r2SCAN ΔSCF on r2SCAN+rVV10 geometries predicts that a C atom (bonded to N and 3 C; C-N 1.44 Å, C-C 1.53 to 1.54 Å) of intact adsorbed Mo(NtBu)2(NMe2)2 on amorphous Al2O3 surface with OH at an areal density of 7.2 nm⁻² (at a coverage of 0.45/nm²) (remark: not checked against measurements; one small patch, and a learned potential made the glass; the surface is metastable, as it has a lower form; at best metastable, as a reacted form is lower; a bond of the surface opens) has a core-level C 1s binding-energy shift (relative to C bonded to N and 3 C in gaseous Mo(NtBu)2(NMe2)2) of 0.76 eV, an initial-state part of the C 1s shift (relative to C bonded to N and 3 C in gaseous Mo(NtBu)2(NMe2)2) of 1.26 eV and a final-state (screening) part of the C 1s shift (relative to C bonded to N and 3 C in gaseous Mo(NtBu)2(NMe2)2) of -0.50 eV.